First-principles data

| Compound | Case | Functional | Remark | Result |
|---|---|---|---|---|
| clean (0001)-oriented α-Al$_2$O$_3$ surface | surface Al atom (bonded to 3 O, and to F of the adsorbate; 0.6 Å above the adsorbate-free surface's top heavy atom) beside intact adsorbed MoF6, coverage 0.73 per nm² | HSE06 ΔSCF on r2SCAN+rVV10 geometries | its lab check passed, but had no case like this; partly dissociated, with a bond stretched by over 18%; at best metastable, as a reacted form is lower; a bond of the surface opens | E$_B$(Al 2p3/2) − E$_B$(substrate Al 2p3/2) 0.92 eV |
| clean (10$\bar{1}$0) surface of AlN | surface Al atom (bonded to 3 N, and to O of the adsorbate; 0.1 Å below the adsorbate-free surface's top heavy atom) beside intact adsorbed acetylacetone (enol), coverage 1.08 per nm² | r2SCAN ΔSCF on r2SCAN+rVV10 geometries | its lab check passed, but had no case like this; at best metastable, as a reacted form is lower | E$_B$(Al 2p3/2) − E$_B$(substrate Al 2p3/2) 0.54 eV; ΔBE_initial(Al 2p3/2) vs. substrate peak 0.28 eV; final-state contribution to the Al 2p3/2 core-level shift relative to the substrate peak 0.26 eV |
| bare NiAl(110) | Al atom (bonded to C and 2 Cl, and to Ni of the surface) of intact adsorbed AlMeCl2, coverage 1.08 per nm² | RPBE ΔSCF on r2SCAN+rVV10 geometries | not checked against measurements | core-level Al 2p3/2 binding-energy shift (relative to Al bonded to C and 2 Cl in gaseous AlMeCl2, after adding the adsorbate-free surface's work function) -3.44 eV |
| clean (110) surface of RuAl | Al atom (in C4H10AlO; bonded to O and C, and to 2 Ru of the surface) of reacted AlMe2(OiPr) (split into C4H10AlO (on Al and Ru) and CH3 (on Ru)), coverage 1.00 per nm² | RPBE ΔSCF on r2SCAN+rVV10 geometries | its lab check passed, but had no case like this; other products may be lower | E$_B$(Al 2p3/2) − E$_B$(substrate Al 2p3/2) 0.76 eV |